Simulation summary

rev-vdW-DF2 run on bare Ta(110), ordered monolayer of the carboxylic acid C7H6O2 (R-COOH → RCOO* + ½ H2, R = phenyl) (remark: this kind of calculation missed its lab check; at one density or more, a carboxylate has bent over, and binds through its carbon too) finished: most stable coverage by energy per molecule (among 3.72, 4.35 and 5.21) = 3.72 molecules/nm²
r2SCAN with half a core hole run on amorphous ternary oxide containing indium and zinc in a mole ratio of 1 to 2, O atom (neighbours Zn at 1.92 Å (which has 4 O), Zn at 1.94 Å (4 O), In at 2.15 Å (6 O)), quenched structure 7, no defects, broadening of 1 eV, energy axis shifted so the ZnO peak matches experiment (remark: not checked against measurements; a learned potential made the glass) finished: O K-edge XANES peak height (absolute cross section, peak 1 of 4) = 0.95 Mb, O K-edge XAS intensity at the top of peak 2 of 4 (as a cross section) = 0.82 Mb, absolute height of the 3rd of 4 oxygen K-edge absorption peaks = 0.80 Mb, σ_abs at the 4th of 4 O K-edge maxima = 0.51 Mb
LAK on r2SCAN geometries run on amorphous indium gallium zinc oxide with an atomic ratio of In:Ga:Zn = 1:4:1, O atom (bonded to 1 In and 2 Ga; 3.90 Å from the defect) at interstitial H (charge -1; as H on metal; nearest metals Zn at 1.6 Å, Ga at 1.8 Å, Ga at 2.4 Å, Ga at 2.8 Å and Ga at 2.9 Å) (remark: such values missed their lab check; a learned potential made the glass; usually not the lowest form at this charge; includes a lasting rearrangement of the glass) finished: oxygen-17 quadrupolar coupling C_Q = 4.25 MHz
r2SCAN with half a core hole run on amorphous ternary oxide containing indium and gallium in a mole ratio of 1 to 2, O atom (neighbours Ga at 1.89 Å (which has 5 O), Ga at 1.91 Å (5 O), In at 2.11 Å (5 O)), quenched structure 5, no defects, broadening of 1 eV, energy axis shifted so the ZnO peak matches experiment (remark: not checked against measurements; a learned potential made the glass) finished: O K-edge XANES peak height (absolute cross section, peak 1 of 2) = 1.02 Mb, O K-edge XAS intensity at the top of peak 2 of 2 (as a cross section) = 1.02 Mb
HSE06 hybrid DFT run on ordered ZnSe0.25S0.75 in P-43m, #215, zinc-site vanadium, chemically ordered alloy (remark: this method missed its lab check) finished: highest thermodynamically stable charge state = 1 e, q_min (lowest stable charge state) = 0.00 e
ωB97M-V//ωB97X-D3(BJ) run on gas-phase ion-pair formation e⁻ + BCl2(NMe2) → BCl2⁻ + NMe2⁺ (rearranged) + e⁻ (remark: not checked against measurements) finished: thermochemical onset at 0 K = 9.75 eV
rev-vdW-DF2//r2SCAN+rVV10 run on SiH2Cl2 adsorbed on GaAs(100)-(2×2), ending in As-S pairs, coverage 0.78 per nm², intact (remark: not checked against measurements) finished: E_slab+ads − E_slab − E_ads,free = -0.47 eV
rev-vdW-DF2 run on amorphous InGaZnO4 surface model (OH coverage = 6.9 nm⁻²), band of the Ga-O stretch of O bonded to Ga and Si (mixed with the antisymmetric Si-Cl stretch of Cl bonded to Si; one mode per cell) at the reacting site before the step O-H* + O-Si(SiCl3)Cl2* → (O)2Si(SiCl3)Cl* + HCl (earlier: Si2Cl6 binds at O-H and loses Cl as HCl; SiCl3 = trichlorosilyl), computational cell 1.2 nm² in area (remark: not checked against measurements; one small patch, and a learned potential made the glass) finished: surface-normal component of the infrared intensity per cell = 28 km/mol